{"formula": "D022 Pd₃Nb", "case": "+3% biaxial strain in the (110) plane", "xc": "r2SCAN", "theoretical bandgap [eV]": 0.00}
{"formula": "CoBa₂PO₆", "sg": "Fm-3m", "case": "spins alternating (001) planes", "xc": "HSE06", "theoretical bandgap [eV]": 2.06}
{"formula": "CAuClSe", "sg": "Cmcm", "case": "-0.5% biaxial strain in the (010) plane", "xc": "HSE06+D3", "theoretical bandgap [eV]": 2.97}
{"formula": "Pb₃MgS₂SeTe", "sg": "I4mm", "case": "+0.8% uniaxial strain along [110]", "xc": "HSE06", "theoretical bandgap [eV]": 1.20}
{"formula": "C₂₀H₁₀N₂", "sg": "P-1", "case": "at 4.5 GPa", "xc": "HSE06+D3(BJ)", "theoretical bandgap [eV]": 1.18}
{"formula": "AlMg₂NaSeS₃", "sg": "Cm", "case": "+1% biaxial strain in the (010) plane", "xc": "HSE06", "theoretical bandgap [eV]": 4.06}
{"formula": "NiCdRbCsF₆", "sg": "F-43m", "case": "spins alternating (001) planes", "xc": "HSE06", "theoretical bandgap [eV]": 5.53}
{"formula": "Ga4BN2As3", "sg": "R3m", "xc": "r2SCAN", "theoretical bandgap [eV]": 0.00}
{"formula": "In₂Au₅Cu", "sg": "Pmm2", "xc": "TM", "theoretical bandgap [eV]": 0.00}
{"formula": "Ga₂InTeSe₂", "sg": "P3m1", "case": "+2% biaxial strain in the (0001) plane, other dimensions held", "xc": "HSE06+D3", "theoretical bandgap [eV]": 0.69}
{"formula": "BiPd₆Sc", "sg": "P4/mmm", "xc": "WC", "theoretical bandgap [eV]": 0.00}
{"formula": "strontium monoxide", "sg": "P6₃/mmc", "xc": "r²SCAN+SOC", "theoretical bandgap [eV]": 3.49, "observed": "SrO (Fm-3m): band gap 5.8 eV"}